{"compound": "an isolated pair of neutral Mg and Mn atoms", "system": "lowest electronic state found, relative to the separate atoms", "method": "scalar-relativistic PBE0", "remark": "not checked against measurements", "two-body interaction energy at 1 Å separation [eV]": 61.87, "two-body interaction energy at 1.1 Å separation [eV]": 39.99, "two-body interaction energy at 1.2 Å separation [eV]": 26.61, "two-body interaction energy at 1.3 Å separation [eV]": 18.24, "two-body interaction energy at 1.4 Å separation [eV]": 12.85, "two-body interaction energy at 1.5 Å separation [eV]": 9.350}
{"compound": "an isolated pair of neutral Rb and Ir atoms", "system": "lowest electronic state found, relative to the separate atoms", "method": "scalar-relativistic r2SCAN", "remark": "not checked against measurements; lacks spin-orbit coupling, which matters here", "two-body interaction energy at 1.8 Å separation [eV]": 3.795, "two-body interaction energy at 2 Å separation [eV]": 0.706, "two-body interaction energy at 2.2 Å separation [eV]": -0.858, "two-body interaction energy at 2.4 Å separation [eV]": -1.560}
{"compound": "Xe–W pair (neutral atoms, isolated)", "system": "lowest electronic state found, relative to the separate atoms", "method": "scalar-relativistic CCSD(T)", "remark": "not checked against measurements; lacks spin-orbit coupling, which matters here; less sure, as one determinant describes the pair poorly", "two-body interaction energy at 2.2 Å separation [eV]": 2.890}
{"compound": "Cd–Sb pair (neutral atoms, isolated)", "system": "lowest electronic state found, relative to the separate atoms", "method": "scalar-relativistic PBE0", "remark": "not checked against measurements", "two-body interaction energy at 1.4 Å separation [eV]": 49.46, "two-body interaction energy at 1.5 Å separation [eV]": 32.51, "two-body interaction energy at 1.6 Å separation [eV]": 21.47, "two-body interaction energy at 1.8 Å separation [eV]": 9.323, "two-body interaction energy at 2 Å separation [eV]": 3.878, "two-body interaction energy at 2.2 Å separation [eV]": 1.469}
{"compound": "an isolated pair of neutral Si and Cl atoms", "system": "lowest electronic state found, relative to the separate atoms", "method": "scalar-relativistic LDA", "remark": "not checked against measurements", "two-body interaction energy at 0.9 Å separation [eV]": 99.33, "two-body interaction energy at 1 Å separation [eV]": 66.50, "two-body interaction energy at 1.1 Å separation [eV]": 42.48, "two-body interaction energy at 1.2 Å separation [eV]": 25.45, "two-body interaction energy at 1.3 Å separation [eV]": 13.92, "two-body interaction energy at 1.4 Å separation [eV]": 6.363}
{"compound": "Sc–Rb pair (neutral atoms, isolated)", "system": "lowest electronic state found, relative to the separate atoms", "method": "scalar-relativistic CCSD(T)", "remark": "not checked against measurements", "two-body interaction energy at 2.6 Å separation [eV]": 1.001, "two-body interaction energy at 2.8 Å separation [eV]": 0.677, "two-body interaction energy at 3 Å separation [eV]": 0.489}
{"compound": "He–Co pair (neutral atoms, isolated)", "system": "lowest electronic state found, relative to the separate atoms", "method": "scalar-relativistic ωB97M-V", "remark": "not checked against measurements", "two-body interaction energy at 0.6 Å separation [eV]": 67.81, "two-body interaction energy at 0.7 Å separation [eV]": 40.13, "two-body interaction energy at 0.8 Å separation [eV]": 23.96, "two-body interaction energy at 0.9 Å separation [eV]": 14.32, "two-body interaction energy at 1 Å separation [eV]": 8.620, "two-body interaction energy at 1.1 Å separation [eV]": 5.314}
{"compound": "As–Pt pair (neutral atoms, isolated)", "system": "lowest electronic state found, relative to the separate atoms", "method": "scalar-relativistic ωB97M-V", "remark": "not checked against measurements; lacks spin-orbit coupling, which matters here", "two-body interaction energy at 1.1 Å separation [eV]": 126.8, "two-body interaction energy at 1.2 Å separation [eV]": 77.89, "two-body interaction energy at 1.3 Å separation [eV]": 47.08, "two-body interaction energy at 1.4 Å separation [eV]": 27.68, "two-body interaction energy at 1.5 Å separation [eV]": 15.38, "two-body interaction energy at 1.6 Å separation [eV]": 7.616}
{"compound": "an isolated pair of neutral C and Ga atoms", "system": "lowest electronic state found, relative to the separate atoms", "method": "scalar-relativistic CCSD(T)", "remark": "not checked against measurements", "two-body interaction energy at 0.9 Å separation [eV]": 46.54, "two-body interaction energy at 1 Å separation [eV]": 29.35, "two-body interaction energy at 1.1 Å separation [eV]": 17.87, "two-body interaction energy at 1.2 Å separation [eV]": 10.19, "two-body interaction energy at 1.3 Å separation [eV]": 5.163, "two-body interaction energy at 1.4 Å separation [eV]": 2.157}
{"compound": "Al–Rh pair (neutral atoms, isolated)", "system": "lowest electronic state found, relative to the separate atoms", "method": "scalar-relativistic Hartree-Fock", "remark": "not checked against measurements", "two-body interaction energy at 1.1 Å separation [eV]": 61.90, "two-body interaction energy at 1.2 Å separation [eV]": 38.85, "two-body interaction energy at 1.3 Å separation [eV]": 24.31, "two-body interaction energy at 1.4 Å separation [eV]": 15.18, "two-body interaction energy at 1.5 Å separation [eV]": 9.444, "two-body interaction energy at 1.6 Å separation [eV]": 5.848}
{"compound": "Al–Ti pair (neutral atoms, isolated)", "system": "lowest electronic state found, relative to the separate atoms", "method": "scalar-relativistic MP2", "remark": "not checked against measurements; less sure, as one determinant describes the pair poorly", "two-body interaction energy at 0.8 Å separation [eV]": 164.5, "two-body interaction energy at 1.1 Å separation [eV]": 45.94}
{"compound": "Ca–Kr pair (neutral atoms, isolated)", "system": "lowest electronic state found, relative to the separate atoms", "method": "scalar-relativistic LDA", "remark": "not checked against measurements", "two-body interaction energy at 2 Å separation [eV]": 3.809, "two-body interaction energy at 2.2 Å separation [eV]": 1.812, "two-body interaction energy at 2.4 Å separation [eV]": 0.878, "two-body interaction energy at 2.6 Å separation [eV]": 0.445, "two-body interaction energy at 2.8 Å separation [eV]": 0.234, "two-body interaction energy at 3 Å separation [eV]": 0.119}
{"compound": "Mg–Cu pair (neutral atoms, isolated)", "system": "lowest electronic state found, relative to the separate atoms", "method": "scalar-relativistic MP2", "remark": "not checked against measurements", "two-body interaction energy at 1 Å separation [eV]": 54.08, "two-body interaction energy at 1.1 Å separation [eV]": 33.75, "two-body interaction energy at 1.2 Å separation [eV]": 21.62, "two-body interaction energy at 1.3 Å separation [eV]": 14.10, "two-body interaction energy at 1.4 Å separation [eV]": 9.247, "two-body interaction energy at 1.5 Å separation [eV]": 5.986}
{"compound": "B–Fe pair (neutral atoms, isolated)", "system": "lowest electronic state found, relative to the separate atoms", "method": "scalar-relativistic MP2", "remark": "not checked against measurements", "two-body interaction energy at 0.1 Å separation [eV]": 9348.2, "two-body interaction energy at 0.125 Å separation [eV]": 6532.9, "two-body interaction energy at 0.15 Å separation [eV]": 4779.6, "two-body interaction energy at 0.2 Å separation [eV]": 2757.0, "two-body interaction energy at 0.25 Å separation [eV]": 1697.7, "two-body interaction energy at 0.3 Å separation [eV]": 1104.8}
{"compound": "an isolated pair of neutral Ni and Hg atoms", "system": "lowest electronic state found, relative to the separate atoms", "method": "scalar-relativistic PBE0", "remark": "not checked against measurements", "two-body interaction energy at 0.8 Å separation [eV]": 464.1, "two-body interaction energy at 0.9 Å separation [eV]": 283.8, "two-body interaction energy at 1 Å separation [eV]": 178.7, "two-body interaction energy at 1.1 Å separation [eV]": 114.6, "two-body interaction energy at 1.2 Å separation [eV]": 74.16, "two-body interaction energy at 1.3 Å separation [eV]": 47.82}
{"compound": "N–Kr pair (neutral atoms, isolated)", "system": "lowest electronic state found, relative to the separate atoms", "method": "scalar-relativistic CCSD(T)", "remark": "not checked against measurements; less sure, as one determinant describes the pair poorly", "two-body interaction energy at 0.5 Å separation [eV]": 551.9}
{"compound": "Be–Mg pair (neutral atoms, isolated)", "system": "lowest electronic state found, relative to the separate atoms", "method": "scalar-relativistic r2SCAN", "remark": "not checked against measurements", "two-body interaction energy at 0.05 Å separation [eV]": 9944.4, "two-body interaction energy at 0.07 Å separation [eV]": 6377.3, "two-body interaction energy at 0.1 Å separation [eV]": 3825.9, "two-body interaction energy at 0.125 Å separation [eV]": 2696.9, "two-body interaction energy at 0.15 Å separation [eV]": 1986.2, "two-body interaction energy at 0.2 Å separation [eV]": 1185.8}
{"compound": "H–Al pair (neutral atoms, isolated)", "system": "lowest electronic state found, relative to the separate atoms", "method": "scalar-relativistic MP2", "remark": "not checked against measurements", "two-body interaction energy at 1.2 Å separation [eV]": -1.009, "two-body interaction energy at 1.3 Å separation [eV]": -1.996}
{"compound": "an isolated pair of neutral Mo and Tl atoms", "system": "lowest electronic state found, relative to the separate atoms", "method": "scalar-relativistic CCSD(T)", "remark": "not checked against measurements; lacks spin-orbit coupling, which matters here", "two-body interaction energy at 1.8 Å separation [eV]": 11.27, "two-body interaction energy at 2 Å separation [eV]": 4.682, "two-body interaction energy at 2.2 Å separation [eV]": 1.478, "two-body interaction energy at 2.4 Å separation [eV]": 0.008, "two-body interaction energy at 2.6 Å separation [eV]": -0.787}
{"compound": "P–Ge pair (neutral atoms, isolated)", "system": "lowest electronic state found, relative to the separate atoms", "method": "scalar-relativistic ωB97M-V", "remark": "not checked against measurements", "two-body interaction energy at 0.2 Å separation [eV]": 9092.5, "two-body interaction energy at 0.25 Å separation [eV]": 5678.2, "two-body interaction energy at 0.3 Å separation [eV]": 3681.5, "two-body interaction energy at 0.35 Å separation [eV]": 2481.3, "two-body interaction energy at 0.4 Å separation [eV]": 1743.1, "two-body interaction energy at 0.45 Å separation [eV]": 1271.0}
{"compound": "Cl–Ar pair (neutral atoms, isolated)", "system": "lowest electronic state found, relative to the separate atoms", "method": "scalar-relativistic ωB97M-V", "remark": "not checked against measurements", "two-body interaction energy at 0.15 Å separation [eV]": 10766.1, "two-body interaction energy at 0.2 Å separation [eV]": 6185.1, "two-body interaction energy at 0.25 Å separation [eV]": 3931.5, "two-body interaction energy at 0.3 Å separation [eV]": 2723.8, "two-body interaction energy at 0.35 Å separation [eV]": 1896.6, "two-body interaction energy at 0.4 Å separation [eV]": 1345.9}
{"compound": "Br–La pair (neutral atoms, isolated)", "system": "lowest electronic state found, relative to the separate atoms", "method": "scalar-relativistic PBE0", "remark": "not checked against measurements", "two-body interaction energy at 0.3 Å separation [eV]": 11388.8, "two-body interaction energy at 0.35 Å separation [eV]": 7734.1, "two-body interaction energy at 0.4 Å separation [eV]": 5290.0, "two-body interaction energy at 0.45 Å separation [eV]": 3745.6, "two-body interaction energy at 0.5 Å separation [eV]": 2749.2, "two-body interaction energy at 0.6 Å separation [eV]": 1588.8}
{"compound": "H–Cs pair (neutral atoms, isolated)", "system": "lowest electronic state found, relative to the separate atoms", "method": "scalar-relativistic PBE0", "remark": "not checked against measurements", "two-body interaction energy at 2 Å separation [eV]": -1.255}
{"compound": "As–Ir pair (neutral atoms, isolated)", "system": "lowest electronic state found, relative to the separate atoms", "method": "scalar-relativistic LDA", "remark": "not checked against measurements", "two-body interaction energy at 0.8 Å separation [eV]": 511.8, "two-body interaction energy at 0.9 Å separation [eV]": 312.0}